DFT results

NH2/H-terminated Si(100)-(2×1) (one of each per dimer, all NH2 on the same side of the dimer row), S atom (in F4S, which has no bond to the surface; bonded to 4 F) of reacted SF6 (split into F4S (with no bond to the surface) and 2 × F (on Si)), coverage 0.85 per nm² by HSE06 ΔSCF on r2SCAN+rVV10 geometries (remark: not checked against measurements; other products may be lower; less sure, as electrons probably drifted into a level that the hole pulls down; a charge-transfer final state, so the main line may lie higher) => XPS chemical shift of S 2p3/2 vs. S bonded to 6 F in SF6(g) -5.84 eV
a-Ga-Zn-O (cation ratio Ga:Zn = 5:1), Zn atom (with a share of the trapped electrons; neighbours O at 2.00, 2.08 and 2.18 Å; nearest metal Ga at 2.51 Å; 2.6 Å from the defect) at interstitial H (charge -1; as a hydroxyl; nearest metals Ga at 2.4 Å, Ga at 2.6 Å, Zn at 2.6 Å, Ga at 2.7 Å and Zn at 2.9 Å) by LAK ΔSCF on r2SCAN geometries (remark: not checked against measurements; a learned potential made the glass; metals trap two of the electrons; includes a lasting rearrangement of the glass; without the cell's charged background, about 0.2 eV higher per unit of positive charge) => Zn 2p core-level shift (CLS) from the mean Zn binding energy in the pristine film 0.77 eV
amorphous In-Ga oxide (In:Ga = 2:1), In atom (with a share of the trapped electrons; neighbours O at 2.17, 2.23, 2.23 and 2.28 Å; nearest metal In at 3.07 Å; 5.59 Å from the defect) at interstitial H (charge -1; as a hydroxyl; nearest metals In at 2.6 Å, In at 2.6 Å, Ga at 2.8 Å, Ga at 2.9 Å and In at 2.9 Å) by r2SCAN ΔSCF (remark: not checked against measurements; a learned potential made the glass; it may ionize in a larger cell; metals trap two of the electrons, and in HSE06 such forms are almost never as stable as charge +1; includes a lasting rearrangement of the glass; without the cell's charged background, about 0.2 eV higher per unit of positive charge) => In 3d core-level shift (CLS) from the mean In binding energy in the pristine film -0.58 eV
a-In-Zn-O (cation ratio In:Zn = 2:1), In atom (with a share of the trapped electrons; neighbours O at 2.05, 2.17, 2.19 and 2.40 Å; nearest metal In at 2.94 Å; 1.55 Å from the defect) at an O vacancy (charge 0; the missing O was bonded to 2 In and 1 Zn; nearest metals In at 1.5 Å, In at 1.9 Å, Zn at 2.1 Å, Zn at 3.6 Å and In at 3.6 Å) by LAK on r2SCAN geometries (remark: such values missed their lab check, which had only other elements; a learned potential made the glass; includes a lasting rearrangement of the glass) => ¹¹⁵In nuclear quadrupole coupling constant (C_Q) -214 MHz, η (EFG) 0.23
a-In-Ga-O (cation ratio In:Ga = 1:5), Ga atom (bonded to 4 O; 3.22 Å from the defect) at an O vacancy (charge +2; the missing O was bonded to 1 In and 2 Ga; nearest metals Ga at 1.7 Å, Ga at 2.3 Å, In at 2.5 Å, Ga at 3.0 Å and Ga at 3.2 Å) by r²SCAN (remark: such values missed their lab check; a learned potential made the glass) => ⁷¹Ga C_Q -19.6 MHz, η (EFG) 0.86
the reaction Si3H8* → SiH3SiHSiH3* + H* on Si-terminated tetragonal MoSi2(112) precovered with 1.8 C6H6 per nm², 1.65 nm² cell by optB88-vdW//rev-vdW-DF2 (remark: the same calculation in rev-vdW-DF2 missed its lab check on clean surfaces' barriers) => Ea from the adsorbed reactant 0.70 eV, transition-state energy referenced to the vapor-phase reactant -0.14 eV
reaction of Rh(CH2CHCH2)(CO)2 with PH3 to form Rh(PH2)(CO)2 and CH3CHCH2 in the gas phase by ωB97M-V//ωB97X-D3(BJ) (remark: this method missed its lab check on activation energies) => relative enthalpy ΔH of the singlet TS in step 2 of 2 at 298 K (separated reactants as zero) 82.7 kJ mol⁻¹
reaction Ni(iPr-amd)2* → Ni(CH3CH(CH3)NC(CH2)NCH(CH3)CH3)(iPr-amd)* + H* on Ni/Si-terminated NiSi(111) precovered with 3.9 CH3 per nm², 1.54 nm² cell, iPr-amd: N,N'-diisopropylacetamidinate by harmonic transition-state theory on rev-vdW-DF2 (remark: this method missed its lab check on clean surfaces' barriers; an adsorbed state may be short-lived; the surface itself rearranges; the layer rearranges into a higher form than its reference, and a lower one may exist; may be too fast, as any rise to the separated fragments isn't counted) => log10 k_fwd (s⁻¹) at 200 °C -6.8, log10 k_fwd (s⁻¹) at 300 °C -4.3, log10 k_fwd (s⁻¹) at 400 °C -2.6
all-amorphous ZrO2-on-Al2O3 stack, O atom (bonded to 1 Al at 1.75 Å and 1 Zr at 1.94 Å with an angle of 177°; 1.5 Å from the defect's centre; 0.4 Å into the amorphous Al2O3 from the interface) at an O vacancy (charge +2; 0.5 Å into the amorphous Al2O3 from the interface) in a stack by HSE06 ΔSCF (remark: atoms' shifts narrowly missed their lab check; one small model of the interface; includes a wider rearrangement of the stack; not converged with the cell's size) => O 1s binding energy shift with respect to the same atom without the defect -0.08 eV
C (Fd-3m), Al–vacancy pair (AlC–VC), charge -1, spin 1, about D3d symmetry, nucleus: Al with 6 C at 2.02 Å, part of the defect, 2.02 Å from the atom with the most spin by HSE (remark: the isotropic part lacks core polarization) => isotropic ²⁷Al HFCC -84.1 MHz, ²⁷Al dipolar hyperfine coupling b (A∥ = a_iso + 2b) 1.62 MHz
the gas-phase ligand exchange Ta(CH3)3Cl2 + Zn(C2H5)2 → Ta(C2H5)(CH3)3Cl + Zn(C2H5)Cl by ωB97M-V//ωB97X-D3(BJ) (remark: not checked against measurements) => enthalpy change of the reaction at 298 K 22.1 kJ mol⁻¹, Gibbs free energy of reaction at 100 °C and 1 bar 16.3 kJ mol⁻¹, Gibbs free energy of reaction at 200 °C and 1 bar 14.2 kJ mol⁻¹, Gibbs free energy of reaction at 300 °C and 1 bar 12.1 kJ mol⁻¹, Gibbs free energy of reaction at 400 °C and 1 bar 9.8 kJ mol⁻¹
amorphous In-Ga-Zn oxide (In:Ga:Zn = 2:3:1), O atom (neighbours Ga at 1.83 Å (which has 4 O), Ga at 1.91 Å (5 O), Zn at 1.91 Å (4 O); 1.79 Å from the defect) at an O vacancy (charge +2; the missing O was bonded to 1 In, 1 Ga and 1 Zn; nearest metals Zn at 1.7 Å, Ga at 1.9 Å, In at 2.3 Å, Ga at 3.5 Å and Ga at 3.8 Å), 1 eV broadening, energy scale calibrated to ZnO's measured peak by r2SCAN with a full core hole (remark: not checked against measurements; a learned potential made the glass) => O K-edge absorption cross section at the 1st of 2 peaks 1.30 Mb, X-ray absorption cross-section σ at the 2nd of 2 O K-edge peaks 0.69 Mb
HfS2 (P-3m1) with P on 5.56% of the S sites (1.7×10²¹ cm⁻³), bulk layered crystal, periodic array of neutral dopants, at the undoped r2SCAN+rVV10 lattice, no spin-orbit coupling by r2SCAN on r2SCAN+rVV10 geometries (remark: not checked against measurements; its carriers are neither clearly free nor bound; the valence band edge is ill-defined) => mean energy of the majority-spin P p level in the valence band (above the valence band edge) -0.24 eV, bottom of the majority-spin P p level in the valence band (above the valence band edge) -0.68 eV, top of the majority-spin P p level in the valence band (above the valence band edge) 0.20 eV, filling of the majority-spin P p level in the valence band 93 %, share on P of the majority-spin P p level in the valence band 28 %
bixbyite In2O3 (Ia-3), N on O's site, charge +2, spin 1/2, about C1 symmetry, nucleus: In with 5 O at 2.09 to 2.21 Å and 1 N at 2.32 Å, 2.32 Å from the atom with the most spin by DD-PBE0 on HSE06 geometries => indium-115 quadrupole coupling constant eQV_zz/h 266 MHz, net unpaired spin inside the atomic Voronoi polyhedron 0.011 electrons
the reaction cyclo[C(CH2CH3)(SiI)CHCHCHCH]* → cyclo[C(CH2CH3)(Si)CHCHCHCH]* + I* on Co/Si-terminated CoSi2(110) by RPBE//rev-vdW-DF2 => Ea from the adsorbed reactant 0.40 eV
AlN (10-10) face with all top aluminum sites singly occupied by OH and all top nitrogen sites singly occupied by hydrogen, Cl atom (bonded to Al; accepting an H bond from O) of intact adsorbed AlMe2Cl, coverage 1.08 per nm² by r2SCAN ΔSCF on r2SCAN+rVV10 geometries (remark: its lab check passed, but had no case like this; the surface is metastable, as it has a lower form) => Cl 2p3/2 binding energy (referenced to the vacuum level of the adsorbate-free surface, calibrated to one measured line) 203.45 eV
clean InP (110), reaction AsH2C(CH3)3(g) → AsH2* + C(CH3)3* (dissociative adsorption; AsH2 goes to the In atom and C(CH3)3 to the P atom) at two bonded surface atoms (bare In and bare P), 1.47 nm² cell by rev-vdW-DF2//r2SCAN+rVV10 (remark: not checked against measurements) => E_ads before reaction (negative = bound) -0.84 eV, E(product) − E(separated reactants) -1.18 eV
the gas-phase oxidative addition RhH(CO)3 + Si2H6 → RhH(SiH3)2(CO)3 by ωB97X-D3(BJ) => Rh Hirshfeld charge (first reactant) 0.07 e, Si–Si distance of the second reactant's reacting bond 2.33 angstrom, Mayer bond index of the reacting Si–Si bond of the second reactant 0.95, q(Si) (Hirshfeld, reacting atom of reactant 2) 0.2 e
beta-Ga2O3 (C2/m), Al on Ga's site next to Ti on Ga's site, charge +1, on the Ga site with 6 O at 1.94 to 2.07 Å by r²SCAN => partial charge q from Bader analysis of one O atom 3.2 Å away from the defect center, the lower in signed value of 2 types there -1.40 e, Bader charge of one O atom 3.2 Å from the defect center (higher value of the 2 types at that distance) -1.23 e, partial charge q from Bader analysis of one O atom 3.3 Å away from the defect center, the lower in signed value of 2 types there -1.39 e, Bader charge of one O atom 3.3 Å from the defect center (higher value of the 2 types at that distance) -1.30 e, atoms-in-molecules (AIM) charge of one gallium atom 4.1 Å from the defect's center 2.00 e, atoms-in-molecules (AIM) charge of one gallium atom 4.3 Å from the defect's center 1.92 e
a-InGaZnO4 model prepared by cooling at 3 K/ps, O atom (bonded to 3 In; 2.22 Å from the defect) at interstitial H (charge -1; as a hydroxyl; nearest metals Zn at 2.5 Å, In at 2.6 Å, In at 2.7 Å, In at 2.7 Å and In at 2.7 Å) by LAK on r2SCAN geometries (remark: such values missed their lab check; a learned potential made the glass; metals trap two of the electrons, and in HSE06 such forms are almost never as stable as charge +1; includes a lasting rearrangement of the glass) => oxygen-17 quadrupolar coupling C_Q 4.76 MHz
beta-Si3N4 (P63/m), Ge on Si's site next to P on Si's site, net spin 1 μB at charge 0 and 0 μB at charge -1, in a metastable form at charge 0 by DD-r2SCAN (remark: one charge is never the lowest (negative U); it has rearranged away from the named sites; one vibration describes it poorly; such barriers missed their lab check, and real ones can be far lower) => classical e⁻ capture barrier (CCD curve crossing, q_initial = 0) 0.06 eV, Eb (Marcus), electron capture, q = 0 0.07 eV, Marcus barrier for hole capture in charge state -1 0.07 eV
a-In-Ga-O (cation ratio In:Ga = 1:2), O atom (bonded to 4 In at 2.10 to 2.50 Å), defect-free, quenched sample 6 by HSE06 on r2SCAN geometries (remark: such values missed their lab check; a learned potential made the glass) => oxygen-17 quadrupolar coupling C_Q 3.33 MHz
antimony solute at the Σ9 (114)[1-10] coincidence-site-lattice symmetric tilt boundary in bcc molybdenum, one solute atom per 0.84 nm² by RPBE (remark: the same calculation in r2SCAN missed its lab check) => E_seg at the most favorable segregation site, relative to a substitutional site in bulk Mo (negative if bound) -1.10 eV
Ti-doped Zn2SnO4 (P4122), 12.5% Ti_Zn, 3.1×10²¹ cm⁻³, periodic array of neutral dopants, site beside 6 O, at the undoped r2SCAN lattice, no spin-orbit coupling by HSE06 on r2SCAN geometries (remark: not checked against measurements; one dopant per cell can't show mixed charge states) => number of free electrons per dopant atom 1
(Zn, Ge) co-doped layered hexagonal GaN with 12.5% Zn and 12.5% Ge on the cation sites, layers held flat, stress-free, one quasi-random Ga36Zn6Ge6N48 cell by HSE06 on r2SCAN+rVV10 geometries (remark: not checked against measurements) => valence band top measured from that of the wurtzite phase, using anion alignment 0.19 eV, conduction-band offset relative to the wurtzite phase, aligned at the anions -0.01 eV
MgZnO2 (Pmc21) with Ta on 6.25% of the Zn sites (1.3×10²¹ cm⁻³), ordered alloy, periodic array of neutral dopants, at the undoped r2SCAN lattice, site symmetry m by r²SCAN (remark: not checked against measurements; another form is close in energy, and other methods may prefer it) => fractional change in lattice parameter a upon cell relaxation 0.288 %, strain along the b lattice vector with the cell unconstrained 0.137 %, stress-free strain along c 2.028 %, ratio of linear lattice strain to dopant concentration, ε/N 6.18 Å³, calculated energy gap change attributable purely to doping-induced lattice strain -0.099 eV
atomic I on Si-terminated Mo3Si(110) with 5.9 I per nm² preadsorbed, 1.35 nm² cell by rev-vdW-DF2 => net Bader charge of the adsorbate -0.27 e, change in work function due to adsorption 0.14 eV, ω_max of the adsorbate (harmonic) 135 cm-1
Ta3N5 (Cmcm), Se on N's site, on the 8f site with 3 Ta neighbours at a mean 2.01 Å by HSE => Se–N nearest-neighbour bond length for charge +5 1.82 angstrom, off-center displacement of Se (charge state +5) 2.06 angstrom, Se–N nearest-neighbour bond length for charge +3 1.95 angstrom, off-center displacement of Se (charge state +3) 1.53 angstrom, Se–Ta nearest-neighbour bond length for charge +1 2.46 angstrom, off-center displacement of Se (charge state +1) 0.99 angstrom
a-Ga-Zn-O (cation ratio Ga:Zn = 1:2), Ga atom (bonded to 4 O; 3.23 Å from the defect) at interstitial H (charge -1; as a hydroxyl; nearest metals Zn at 2.4 Å, Zn at 2.5 Å, Zn at 2.6 Å, Zn at 2.6 Å and Ga at 3.2 Å) by r²SCAN (remark: such values missed their lab check; a learned potential made the glass; metals trap two of the electrons, and in HSE06 such forms are almost never as stable as charge +1; includes a lasting rearrangement of the glass; the sign means little, as η is near 1) => ⁷¹Ga C_Q -12.1 MHz, η (EFG) 0.91
subsurface N interstitial at the Ru(10-15) stepped surface, the most weakly bound atom of an adsorbed layer of 9.9 N atoms/nm² (10 per cell), with the others left on the surface, most stable site up to 2.15 Å deep by rev-vdW-DF2 => signed vertical distance of N above the clean slab's top atoms -1.73 angstrom, shortest d(N–Ru) 1.92 angstrom, distance from N to its nearest N neighbor in the adlayer 3.07 angstrom, q_Bader(N) -0.86 e
unsupported 6-cation-layer (100) slab cleaved from ferroelectric o-Hf0.5Zr0.5O2 (Pca21), polar axis c, Hf and Zr in alternate planes, 1×2 cell, bare, doped with 1 Ce for Hf per 51 Å² cell, dopants in the second cation layer at the face with the lower vacuum level before doping by LDA on r2SCAN+rVV10 geometries (remark: the same calculation in r2SCAN+rVV10 missed its lab check) => segregation energy of Ce from the film's middle, negative if favorable -0.068 eV per Ce
gas-phase dissociation Te(NH2)(NEt2) → Te(NEt2) + NH2 by PBE0-D3(BJ)//ωB97X-D3(BJ) (remark: not checked against measurements) => ΔE_diss(0 K) 2.11 eV